DFT results

Compound, Space group, System, Theory, Remark, "On-site force constant (stiffest axis, with all other atoms held) [eV/Å²]", "On-site force constant (middle axis, with all other atoms held) [eV/Å²]", "On-site force constant (softest axis, with all other atoms held) [eV/Å²]"
o-HfO2, "Pca21, no. 29", "zirconium–carbon complex (Zr_Hf–C_O), charge +1, at a 4-fold site of O, C1 symmetry, atom: the defect's C, with 1 O, 3 Hf and 1 Zr as neighbours", DFT-r2SCAN, -, 26.0, 17.2, 10.3
wurtzite GaN, -, "manganese–boron complex (Mn_Ga–B_Ga), charge +1, C1 symmetry, atom: the defect's B, with 4 N as neighbours", DFT-r2SCAN, -, 16.6, 15.8, 15.1
4H-SiC, -, "vacancy–carbon complex (v_Si–C_Si), 4H polytype, charge -2, Cs symmetry, atom: the defect's C, with 4 C as neighbours", DFT-r2SCAN, the ground state's spin is unsure; further local modes may be missing, 25.4, 20.2, 16.4
zinc-blende GaAs, -, "magnesium–boron complex (Mg_Ga–B_Ga), charge -1, Cs symmetry, atom: the defect's Mg, with 4 As as neighbours", DFT-r2SCAN, -, 7.69, 7.62, 7.04